Computed values

Crystal & Symmetry & Case & Theory & Remark & Specific surface energy [J/m2] \\
\hline
CsH & P63/mmc & (10-10) surface, 18.6 Å film & SCAN & doubtful: it includes the strain energy of another functional's geometry & 0.19 \\
Ta₂Ru(101) slab & P4/mmm, No. 123 & 12.1 Å film & PBEsol & - & 3.11 \\
ScAu₂Si(001) slab & Cmcm, No. 63 & 10.4 Å film & MACE-MPA-0 (machine-learned potential) & - & 1.34 \\
SrSiV2O8 & P-3 & (10-10) surface, 9.2 Å film & PBEsol & - & 0.74 \\
CaRh₂Ge₂(100) slab & I4/mmm, No. 139 & 4.1 Å film & MACE-MPA-0 (machine-learned potential) & - & 1.24 \\
Ca₂V₂O₇(110) slab & C2/m, No. 12 & 16.7 Å film & PBEsol & - & 0.54 \\
CaAg3In & I4mm & (100) surface, 10.3 Å film & HSE06 & doubtful: it includes the strain energy of another functional's geometry & 0.71 \\
Ni5Al & P-62m & (10-10) surface, 11.2 Å film & MACE-MPA-0 (machine-learned potential) & - & 2.88 \\
Hf₂Te₃(010) slab & P2₁/m, No. 11 & 9.7 Å film & PBEsol & - & 0.76 \\
Ga₆PAs₅(100) slab & C2, No. 5 & 11.9 Å film & r2SCAN+SOC & doubtful: it includes the strain energy of another functional's geometry & 0.72 \\
NbRuNiAl(110) slab & F-43m, No. 216 & 6.4 Å film & PET-OMat-S (machine-learned potential) & - & 1.86 \\
β-PtO2 & Pnnm & (100) surface, 6.7 Å film & HSE06 & doubtful: it includes the strain energy of another functional's geometry & 2.16 \\
Cu8Sn & I4/mmm & (001) surface, 3.7 Å film & HSE06 & doubtful: it includes the strain energy of another functional's geometry & 1.23 \\
RuB & P63/mmc & (10-10) surface, 7.4 Å film & r2SCAN & - & 2.26 \\
Mo₂RuTe₄(001) slab & P-1, No. 2 & 14.1 Å film & LAK & doubtful: it includes the strain energy of another functional's geometry & 0.20 \\
CsHg₂GaTe₄(001) slab & I222, No. 23 & 18.9 Å film & rMS-RPBEl & doubtful: it includes the strain energy of another functional's geometry & 0.02 \\